{"compound": "a 5-layer stack of H-MoTe2 in AbA CaC AbA BcB CaC stacking", "system": "sites lettered from the bottom, anions in capitals", "method": "rev-vdW-DF2 with spin-orbit coupling", "remark": "not checked against measurements", "absolute K-point VBM position (referenced to the vacuum above) [eV]": -4.956, "layer 1 contribution to the VBM (layers counted from the bottom) [%]": 0.00, "layer 2 contribution to the VBM (layers counted from the bottom) [%]": 0.00, "layer 3 contribution to the VBM (layers counted from the bottom) [%]": 0.00, "layer 4 contribution to the VBM (layers counted from the bottom) [%]": 2, "layer 5 contribution to the VBM (layers counted from the bottom) [%]": 98}
{"compound": "ZnTe (F-43m) with I on 6.25% of the Te sites (1.1×10²¹ cm⁻³)", "system": "periodic array of neutral dopants, at the undoped r2SCAN+rVV10 lattice", "method": "r2SCAN", "remark": "not checked against measurements", "spin-orbit-induced change in the band-filling energy E_F − E_c of the undoped host at equivalent rigid-band electron doping [eV]": -0.004}
{"compound": "monoclinic hafnium oxide", "space_group": "P21/c, No. 14", "system": "magnesium atom occupying a hafnium lattice site paired with interstitial copper, charge +2, spin 1/2, about C1 symmetry, nucleus: O with 2 Hf at 2.12 to 2.17 Å and 1 Mg at 2.15 Å, with the most spin", "method": "HSE06", "¹⁷O principal hyperfine coupling constant (smallest in magnitude) [MHz]": 76.6, "intermediate-magnitude principal value of the ¹⁷O hyperfine tensor [MHz]": 77.1, "¹⁷O HFC principal value A_ii (greatest in magnitude) [MHz]": -288, "core correction A_1c to the ¹⁷O Fermi-contact hyperfine coupling [MHz]": 103}
{"compound": "α-Ga2O3 (R-3c) with Ti at 6.25% of the Ga positions and a dopant density of 2.6 × 10²¹ /cm³", "system": "periodic array of neutral dopants, at the undoped r2SCAN lattice, site symmetry 1, no spin-orbit coupling", "method": "r2SCAN", "remark": "not checked against measurements; another form is close in energy, and other methods may prefer it", "change in VBM energy due to doping, with the host atom cores as reference [eV]": -0.043, "Bloch spectral weight of the VB edge [%]": 95, "atom-projected weight of Ti at the valence band edge E_V [%]": 0.4, "valence band edge spin splitting (minority minus majority) [eV]": 0.006, "E_C(doped) − E_C(undoped) with the host cores aligned [eV]": 0.216, "remaining spectral weight at the bottom of the conduction band [%]": 94}
{"compound": "single Mn_ad on Si(111) with all top-layer Si atoms singly H-terminated", "system": "including any reaction with the surface", "method": "rev-vdW-DF2", "remark": "the same calculation in r2SCAN+rVV10 missed its lab check; an atom lies within the surface; it reacts with the surface, and a lower structure may well be missing", "energy released on adsorbing a free atom from vacuum (positive if exothermic) [eV]": 1.93}
{"compound": "Rh(111) surface carrying 12.1 adsorbed nitrogen atoms per nm², with no termination before adsorption", "system": "0.75 nm² cell", "method": "r2SCAN+rVV10", "remark": "a rebuilt layer, which a real surface needn't reach; r2SCAN+rVV10's magnetism here may be an artefact", "average Bader charge on added N atoms coordinated to 3 Rh [e]": -0.70, "r(N-Rh), average bond length for added N atoms bonded to 3 Rh [angstrom]": 1.897}
{"compound": "monoclinic ZrO2", "space_group": "P21/c", "system": "Se on O's site, charge -1, spin 1/2, on the O site with 3 Zr at a mean 2.09 Å, about C1 symmetry, nucleus: Zr with 7 O at 2.04 to 2.34 Å and 1 Se at 3.42 Å, 4.03 Å from the atom with the most spin", "method": "DD-PBE0 on HSE06 geometries", "remark": "not checked against measurements; the sign means little, as η is near 1", "⁹¹Zr quadrupole coupling constant C_Q [MHz]": 28.4}
{"compound": "TaF5* ⟶ TaF4* + F* on a 15.7 nm⁻² F-precovered, Si-terminated TaSi2(10-12) surface", "system": "1.53 nm² cell", "method": "r2SCAN+rVV10//rev-vdW-DF2", "remark": "the same calculation in rev-vdW-DF2 missed its lab check on clean surfaces' barriers; the layer has a lower arrangement that the search missed; the surface itself rearranges; counts from the reactant's rearranged layer; the search may have missed a lower arrangement of the layer; may include a further rebuilding of the surface", "change in apparent activation energy relative to the clean surface, both measured from the gas phase [eV]": 0.14}
{"compound": "gaseous W(C2Me2)(CO)5", "system": "name: (2-butyne)pentacarbonyltungsten", "method": "r2SCAN-D4//ωB97X-D3(BJ)", "remark": "not checked against measurements", "vertical ionization potential [eV]": 7.39, "adiabatic ionisation potential (AIP) [eV]": 7.26, "EA (adiabatic, anion made up of loosely associated fragments) [eV]": 1.15, "vertical detachment energy of the anion (weakly bound fragments) [eV]": 2.03}
{"compound": "the first transition state in the aqueous cleavage of the Si-N bond of SiF3-NHSiH3 (a cluster model of silicon nitride) by water", "system": "1 further explicit water, in pure water, associative path; at this point: Si-O forms", "method": "ωB97M-V/SMD//B3LYP-D4", "Wiberg bond order between the central Si and the leaving N": 0.87, "IAO charge on the central Si atom [e]": 2.06, "IAO charge q(N) of the leaving atom [e]": -1.22, "Wiberg index for the partially formed Si-O bond": 0.05}
{"compound": "the gas-phase ligand exchange ZrF4 + SiCl4 → ZrClF3 + SiCl3F", "method": "transition-state theory with Eckart tunneling on CCSD(T)//ωB97X-D3(BJ)", "remark": "not checked against measurements; part of the path wasn't followed, so the barrier may be higher; its basis overbinds saddles with such heavy atoms, so the barrier is probably too low", "log10 of the high-pressure-limit rate constant (cm³ molecule⁻¹ s⁻¹) at 100 °C": -21.4, "log10 of the high-pressure-limit rate constant (cm³ molecule⁻¹ s⁻¹) at 200 °C": -19.9, "log10 of the high-pressure-limit rate constant (cm³ molecule⁻¹ s⁻¹) at 300 °C": -18.9, "log10 of the high-pressure-limit rate constant (cm³ molecule⁻¹ s⁻¹) at 400 °C": -18.2}
{"compound": "rhombohedral barium titanate", "system": "iridium atom occupying a titanium lattice site", "method": "r2SCAN with HSE06 band edges", "remark": "a charge may not be stable; such peaks were too low in GaN", "PL peak position for radiative electron capture by the 0 charge state [eV]": 1.34}